Calculated properties

WBO₄ (space group Amm2) by r²SCAN+U => B0 189 GPa